{"formula": "Pb6O", "sg": "P-31c", "case": "-3% biaxial strain in the (0001) plane", "xc": "GGA-PBEsol", "D(E) averaged from about 0.4 eV below to about 0.4 eV above EF [states/eV per atom]": 0.427, "average in-plane stress (σxx + σyy)/2 (tensile > 0) [GPa]": -2.047}
{"formula": "cubic Li3Ga", "sg": "Fm-3m", "case": "in the unit cell of Li3Ag", "xc": "PBE+D3", "softest optical mode frequency at q = 0 (negative if unstable) [cm-1]": 203.8}